Simulation summary

PBEsol run on tetragonal BaNi₂P₂ (I4/mmm), in the unit cell of BaIr₂P₂ finished: nearest-neighbor distance averaged over all atoms = 2.493 Å, mean bond length between the Ni site and its 4 nearest neighbours = 2.253 Å
PBEsol run on karrooite (magnesium dititanate), shear strain of +6.75% between the [010] and [001] directions finished: nearest-neighbor distance averaged over all atoms = 1.877 Å, smallest first-neighbour distance of oxygen = 1.801 Å, maximum first-shell O–neighbour separation r_max = 2.292 Å
PBE+D3(BJ) run on AlGaSe2Te (R3m), on the lattice of SbGaSe2Te finished: nearest-neighbor distance averaged over all atoms = 2.663 Å, mean bond length between the Al site and its 6 nearest neighbours = 2.743 Å
PBEsol run on BiGaO3 (R-3), on the lattice of BiInO3 finished: nearest-neighbor distance averaged over all atoms = 2.173 Å, mean bond length between the Ga site and its 6 nearest neighbours = 2.126 Å
PBEsol run on w-boron nitride (P6₃mc), -3% [112̄0] uniaxial strain, lateral dimensions fixed finished: nearest-neighbor distance averaged over all atoms = 1.534 Å, smallest first-neighbour distance of nitrogen = 1.534 Å, maximum first-shell N–neighbour separation r_max = 1.572 Å
PBE run on monoclinic PtNi₃Ge₂Si₂ (Pm), -4.5% [001] uniaxial strain, lateral dimensions fixed finished: nearest-neighbor distance averaged over all atoms = 2.332 Å, smallest first-neighbour distance of nickel = 2.295 Å, maximum first-shell Ni–neighbour separation r_max = 2.832 Å
r2SCAN run on orthorhombic ordered Mg₀.₄Zn₀.₆O (Imm2), (001) plane strained biaxially by +1%, remaining dimensions unchanged finished: nearest-neighbor distance averaged over all atoms = 1.981 Å, smallest first-neighbour distance of magnesium = 1.975 Å, maximum first-shell Mg–neighbour separation r_max = 1.984 Å
PBEsol run on orthorhombic GeZrO₄ (Cmmm), +2% [010] uniaxial strain, lateral dimensions fixed finished: nearest-neighbor distance averaged over all atoms = 1.949 Å, smallest first-neighbour distance of germanium = 1.896 Å, maximum first-shell Ge–neighbour separation r_max = 1.975 Å
PBEsol run on orthorhombic germanium carbide (Pnnm), in the unit cell of SiC finished: nearest-neighbor distance averaged over all atoms = 1.715 Å, mean bond length between the Ge site and its 3 nearest neighbours = 1.932 Å
PBEsol run on InGaAsSb (P3m1), +3% shear strain between [0001] and [1-100] finished: nearest-neighbor distance averaged over all atoms = 2.550 Å, smallest first-neighbour distance of antimony = 2.636 Å, maximum first-shell Sb–neighbour separation r_max = 2.826 Å
PBEsol run on HfZrN2 (P-6m2), -3% biaxial strain in the (0001) plane, other dimensions held finished: nearest-neighbor distance averaged over all atoms = 2.213 Å, smallest first-neighbour distance of zirconium = 2.233 Å, maximum first-shell Zr–neighbour separation r_max = 2.233 Å
PBE run on rhombohedral MnCoC₂O₆ (R3̄), (0001) plane strained biaxially by -2.25%, remaining dimensions unchanged finished: nearest-neighbor distance averaged over all atoms = 1.460 Å, smallest first-neighbour distance of oxygen = 1.295 Å, maximum first-shell O–neighbour separation r_max = 1.295 Å
r2SCAN run on trigonal SnMgSeTe (P3m1), in the unit cell of PbMgSeTe finished: nearest-neighbor distance averaged over all atoms = 2.735 Å, mean bond length between the Sn site and its 4 nearest neighbours = 2.984 Å
rev-vdW-DF2 run on trigonal cobalt chloride (P3̄m1), in the unit cell of CoBr₂ finished: nearest-neighbor distance averaged over all atoms = 2.473 Å, mean bond length between the Cl site and its 3 nearest neighbours = 2.473 Å
r2SCAN run on orthorhombic Ag₄Cu₃Al (Pmm2), (100) plane strained biaxially by +3%, remaining dimensions unchanged finished: nearest-neighbor distance averaged over all atoms = 2.688 Å, smallest first-neighbour distance of silver = 2.720 Å, maximum first-shell Ag–neighbour separation r_max = 2.933 Å
PBEsol run on monoclinic NbW₂CN₂ (C2), shear strain of +1.5% between the [100] and [010] directions finished: nearest-neighbor distance averaged over all atoms = 2.173 Å, smallest first-neighbour distance of carbon = 2.168 Å, maximum first-shell C–neighbour separation r_max = 2.208 Å
PBEsol run on orthorhombic In₃Al₂P₃As₂ (Imm2), in the unit cell of Ga₃Al₂P₃As₂ finished: nearest-neighbor distance averaged over all atoms = 2.357 Å, mean bond length between the In site and its 4 nearest neighbours = 2.452 Å
PBEsol run on orthorhombic ordered W₀.₅Mo₀.₅Si₂ (Cmme), (010) plane strained biaxially by +2%, remaining dimensions unchanged finished: nearest-neighbor distance averaged over all atoms = 2.594 Å, smallest first-neighbour distance of tungsten = 2.624 Å, maximum first-shell W–neighbour separation r_max = 2.651 Å
PBEsol run on HfPt3Se8, sheet, +0.8% biaxial strain in its plane finished: nearest-neighbor distance averaged over all atoms = 2.522 Å, thickness between the outermost atoms = 3.154 Å, smallest first-neighbour distance of hafnium = 2.662 Å, maximum first-shell Hf–neighbour separation r_max = 2.669 Å
PBEsol run on monoclinic TaCr₃VN₅ (Cm), +3.6% [010] uniaxial strain, lateral dimensions fixed finished: nearest-neighbor distance averaged over all atoms = 2.014 Å, smallest first-neighbour distance of tantalum = 2.088 Å, maximum first-shell Ta–neighbour separation r_max = 2.152 Å
PBEsol run on tetragonal Cs₆CoZnCl₁₀ (I4̄2m), -2.4% [110] uniaxial strain, lateral dimensions fixed finished: nearest-neighbor distance averaged over all atoms = 2.751 Å, smallest first-neighbour distance of chlorine = 2.216 Å, maximum first-shell Cl–neighbour separation r_max = 3.572 Å
LDA run on cementite-type nickel carbide finished: nearest-neighbor distance averaged over all atoms = 1.901 Å, mean bond length between the Ni site and its 2 nearest neighbours = 1.919 Å
PBEsol run on monoclinic ordered Sn₀.₂₅Si₀.₇₅O₂ (P2/m), shear strain of +3.6% between the [010] and [100] directions finished: nearest-neighbor distance averaged over all atoms = 1.806 Å, smallest first-neighbour distance of tin = 1.977 Å, maximum first-shell Sn–neighbour separation r_max = 2.078 Å
rVV10 run on tetragonal Sn₃CdO₄ (P4mm), in the unit cell of Sn₃ZnO₄ finished: nearest-neighbor distance averaged over all atoms = 2.237 Å, mean bond length between the Cd site and its 4 nearest neighbours = 2.214 Å
PBEsol run on CoAg3 (Pmm2), +3% uniaxial strain along [100], other dimensions held finished: nearest-neighbor distance averaged over all atoms = 2.776 Å, smallest first-neighbour distance of cobalt = 2.793 Å, maximum first-shell Co–neighbour separation r_max = 2.825 Å
PBEsol run on Fe2CoNiB4 (Pm), +3.6% shear strain between [100] and [010] finished: nearest-neighbor distance averaged over all atoms = 1.934 Å, smallest first-neighbour distance of cobalt = 2.063 Å, maximum first-shell Co–neighbour separation r_max = 2.128 Å
PBEsol run on hexagonal niobium carbide (P6̄m2), in the unit cell of NbN finished: nearest-neighbor distance averaged over all atoms = 2.212 Å, mean bond length between the C site and its 6 nearest neighbours = 2.212 Å
PBE run on iron(II) iodide, nanosheet finished: nearest-neighbor distance averaged over all atoms = 2.824 Å, thickness between the outermost atoms = 3.231 Å, unit-cell parameter a = 4.013 Å, mean bond length between the Fe site and its 4 nearest neighbours = 2.824 Å
PBE run on GaS, sheet, +2.4% biaxial strain in its plane finished: nearest-neighbor distance averaged over all atoms = 2.397 Å, thickness between the outermost atoms = 4.587 Å, smallest first-neighbour distance of sulfur = 2.397 Å, maximum first-shell S–neighbour separation r_max = 2.397 Å
PBE run on rhombohedral LaBi₂AlO₆ (R3), in the unit cell of LaBi₂FeO₆ finished: nearest-neighbor distance averaged over all atoms = 2.095 Å, mean bond length between the Al site and its 6 nearest neighbours = 2.012 Å
PBEsol run on RbTlPtI6 (F-43m), on the lattice of RbKPtI6 finished: nearest-neighbor distance averaged over all atoms = 2.947 Å, mean bond length between the Tl site and its 12 nearest neighbours = 3.927 Å
PBE run on Mg (Im-3m) (remark: doubtful) finished: nearest-neighbor distance averaged over all atoms = 3.094 Å, mean bond length between the Mg site and its 6 nearest neighbours = 3.094 Å